{"compound": "gaseous SbCl2(NHMe)", "system": "name: dichloro(methylamido)antimony", "method": "PBE0-D3(BJ)//ωB97X-D3(BJ)", "remark": "not checked against measurements", "vertical ionization potential [eV]": 9.27, "AEA [eV]": 1.57, "anion vertical electron detachment energy (VEDE) [eV]": 2.77}
{"compound": "β-silicon nitride", "space_group": "#176", "system": "Pt_Si, total spin moment of 1 μB in the +1 charge state and 0 μB in the 0 charge state", "method": "HISS", "ΔQ (+1/0) [amu^½ Å]": 1.54, "ΔR_max between charge states +1 and 0 [Å]": 0.09}
{"compound": "methylated amorphous SiO2 (a model of SiOCH), with 2.8 Si-CH3 and 1.4 OH per nm², carrying the product of Ru(chd)(CO)3 → Ru(chd)(CO)2* + CO", "system": "reaction Ru(chd)(CO)2* + H2 → Ru(chd)(CO)(H2)* + CO, 1.45 nm² surface unit cell, gas-phase pressure of 10 Pa", "method": "transition-state theory on r²SCAN+rVV10", "remark": "not checked against measurements; an approximate top, which may be no true saddle; an unconfirmed saddle; one patch of a glass that a learned potential made; the slab may have a lower form; with estimated vibrations", "base-10 logarithm of the Arrhenius A factor for reaction from the adsorbed precursor state in s⁻¹ at 250 °C": 9.8, "log10 of the rate constant from the adsorbed state in s⁻¹ at 250 °C": -4.4}
{"compound": "a 4-layer stack of WSe2 in AbA BcB CbC BcB stacking", "system": "sites lettered from the bottom, anions in capitals", "method": "optB86b-vdW", "remark": "not checked against measurements", "vdW gap d_vdW between layers 1 and 2 from the bottom (atomic plane to atomic plane) [Å]": 3.199, "vdW gap d_vdW between layers 2 and 3 from the bottom (atomic plane to atomic plane) [Å]": 3.190, "vdW gap d_vdW between layers 3 and 4 from the bottom (atomic plane to atomic plane) [Å]": 3.190}
{"compound": "ferroelectric Pca2_1 Hf0.5Zr0.5O2(001) film sandwiched between Mo(110) electrodes under short-circuit conditions", "system": "8 cation layers thick, ordered alloy, bcc Mo strained to match the film, abrupt interfaces, single domain, polarization referenced to cubic fluorite", "method": "LDA on r²SCAN+rVV10 geometries", "remark": "the same calculation in r2SCAN+rVV10 missed its lab check; includes any change in the interface's bonding", "switching-induced shift of the electron injection barrier (P away from minus toward the electrode) [eV]": 0.21}
{"compound": "aqueous B(OH)2-NHSiH3 + HF2⁻ reaction (B–N cleavage, SiBN cluster model)", "system": "explicit solvation by 3 further H2O, 1 mol dm⁻³ etchant, by an associative mechanism", "method": "ωB97M-V/C-PCM//B3LYP-D4", "remark": "this method missed its lab check", "free energy of the pre-reaction complex with respect to the isolated reactants at 25 °C [kJ mol⁻¹]": 21.8, "Gibbs free energy difference ΔG at 25 °C of transition state 1 (B-F formation accompanied by H transfer) with respect to the sum of the isolated reactants [kJ mol⁻¹]": 71.4, "ΔG of the first intermediate (adduct) vs. separated reactants at 25 °C [kJ mol⁻¹]": 41.9, "relative Gibbs energy of TS2 (2 H transfers, 25 °C, separated reactants = 0) [kJ mol⁻¹]": 64.6, "ΔG of the second intermediate vs. separated reactants (adduct, 25 °C) [kJ mol⁻¹]": 13.7, "relative Gibbs energy of TS3 (B-N scission, 25 °C, separated reactants = 0) [kJ mol⁻¹]": 28.4}
{"compound": "gas-phase oxidative addition MoCp(CO)(NO) + H2 → MoH2Cp(CO)(NO)", "method": "PBE0-D3(BJ)//ωB97X-D3(BJ) (ωB97X-V for some structures)", "remark": "the same calculation in ωB97M-V missed its lab check on activation energies", "transition-state enthalpy at 298 K (relative to the separated reactants, quintet path, step 1 of 2) [kJ/mol]": 171.7}
{"compound": "interstitial O in amorphous Ga-Zn oxide (Ga:Zn = 1:1)", "system": "at a site where it rests at charge 0 as a peroxide ion, with O bonded to Ga at 1.91 Å, Zn at 2.00 Å, and O bonded to Ga at 1.89 Å, Zn at 2.32 Å", "method": "HISS", "remark": "a learned potential made the glass; not checked against measurements, and a related check on crystals missed; one site in one model", "E_CBM - E(0/2−) [eV]": 1.87, "E(0/2−) - E_VBM [eV]": 1.99}
{"compound": "OH/H-terminated Ge(100)-(2×1) (one of each per dimer, all OH on the same side of the dimer row)", "system": "band of the Ge-O stretch of OH bonded to Ge (2 modes per cell) at the reacting site before the step O-H* + Hf(NMe2)4 → O-Hf(NMe2)3* + HNMe2, A_cell = 1.3 nm²", "method": "PBEsol", "intensity-weighted band center in the harmonic approximation [cm-1]": 631}
{"compound": "SiMe3(OH) adsorbed on amorphous HfO2 with 6.7 OH per nm²", "system": "molecular adsorption, coverage 0.84 nm⁻²", "method": "r²SCAN+rVV10", "remark": "one small patch, and a learned potential made the glass", "length of the shortest adsorbate-to-surface O-Hf bond [Å]": 2.32, "shortest H···acceptor distance in an O-H···O hydrogen bond from the adsorbate [Å]": 1.68, "largest O-H bond length change upon adsorption [Å]": 0.047, "largest Si-O bond length change upon adsorption [Å]": 0.024}
{"compound": "bixbyite yttria", "system": "(Si_Y + V_O) complex, lowest-energy configuration for each charge state", "method": "r2SCAN", "remark": "not checked against measurements", "E(3+/2+) - E_VBM [eV]": 2.56, "d(ET − EV)/dp, +3/+2 level [meV/GPa]": -22, "pressure dependence of the (+3/+2) level depth below EC, d(EC − ET)/dP [meV/GPa]": 49}
{"compound": "4H-silicon carbide", "system": "(F_i + F_i) complex, 4H polytype, charge -1, spin 1/2, about Cs symmetry, nucleus: C with 4 Si at 1.85 to 1.89 Å, 2.65 Å from the atom with the most spin, mean of 2 alike", "method": "PBEsol on HSE06 geometries", "remark": "this charge is never the stable one", "isotropic ¹³C hyperfine coupling constant [MHz]": 25.5, "¹³C anisotropic hyperfine parameter b (A∥ = a + 2b) [MHz]": 3.96, "net spin within the atom's Voronoi cell [electrons]": 0.040}